When a (11-20) film of BAlN2 (about 9 Å thick (on the ordered crystal's own axes), with In for the outermost Al) is calculated with optB88-vdW, the electron affinity is 3.56 eV.
We ran PBE+D3 on a sheet of ZnCl2 in P42/nmc (5 layers) and found that its electron affinity is 3.77 eV.
We ran PBE+D3(BJ) on a sheet of MgZnBr4 in C2/m (1 layer) and found that its electron affinity is 3.62 eV.
We ran GGA-PBEsol on CaMg2Bi2(0001) in P-3m1, #164 (film 15.2 angstroms in thickness) and found that its electron affinity is 3.14 eV.
We ran DFT-LDA on trigonal LiNbO3(11-20) (film 10.4 angstroms in thickness) and found that its electron affinity is 3.90 eV. Measurements on LiNbO3 (R3c) find an electron affinity of 1.5 eV.
We ran GGA-PBEsol on In3PAsSb(010) in Cm, #8 (film 6.5 angstroms in thickness) and found that its electron affinity is 4.59 eV.
When the (010) surface of gamma-TeO2 in P212121 (10.2 Å film) is calculated with GGA-PBE, the electron affinity is 2.87 eV.
We ran DFT-LDA on a sheet of Sb2SeTe2 in Pm (1 layer) (remark: doubtful) and found that its electron affinity is 4.71 eV.
When the (110) surface of zinc-blende GaSb in F-43m (4.4 Å film) is calculated with r2SCAN meta-GGA, the electron affinity is 3.87 eV. In experiments on the (110) surface of GaSb (F-43m), the electron affinity is 4.06 eV (single crystal, (110) face, photoelectric threshold minus gap).
When the (0001) surface of beta-Ge3N4 in P63/m (7.7 Å film) is calculated with HSE06 hybrid DFT, the electron affinity is 4.79 eV.
We ran r2SCAN+D3(BJ) on a 2D sheet of In6Se5S in Cm, #8 (2-layer-thick film) (remark: doubtful) and found that its electron affinity is 4.38 eV.
We ran HSE06@PBE on a sheet of Al2TeSe in R3m (3 layers) (remark: doubtful) and found that its electron affinity is 3.54 eV.
When the (100) surface of SiGeO4 in Cmmm (9.2 Å film) is calculated with revPBE, the electron affinity is 5.34 eV.
We ran HSEsol on a 2D sheet of ordered W0.5Mo0.5Se2 in Pmmn, #59 (1-layer-thick film) and found that its electron affinity is 3.60 eV.
When P substituting for Se in a sheet of In2SeS (1 in 9) is calculated with WC (remark: doubtful), the electron affinity is 5.56 eV.
We ran PBE0@PBE on YNbO4(001) in P2/c, #13 (film 10.5 angstroms in thickness) and found that its electron affinity is 2.53 eV.
We ran GGA-PBE on GaBP2(11-20) in R3m, #160 (film 3.5 angstroms in thickness) and found that its electron affinity is 3.88 eV.
When the (110) surface of 3C-SiC in F-43m (6.2 Å film, hydrogen-capped) is calculated with DFT-LDA, the electron affinity is 2.94 eV.
When a sheet of CdGeBr6 is calculated with GGA-PBEsol, the electron affinity is 5.36 eV.
We ran GGA-PBEsol on In2AlP3(010) in Imm2, #44 (film 12.2 angstroms in thickness) and found that its electron affinity is 4.07 eV.
When a sheet of AlN is calculated with HSE06 hybrid DFT, the electron affinity is 2.08 eV.
We ran MS2 on the (111) surface of Li2O in Fm-3m (7.9 Å film) and found that its electron affinity is 0.86 eV.
We ran rVV10 on a 2D sheet of ordered Sn0.5Ge0.5Se in Pmc2_1, #26 (1-layer-thick film) (remark: doubtful) and found that its electron affinity is 3.84 eV.
When Cd2ZnSeTe2(010) in Imm2, #44 (film 6.5 angstroms in thickness) is calculated with DFT-LDA, the electron affinity is 4.22 eV.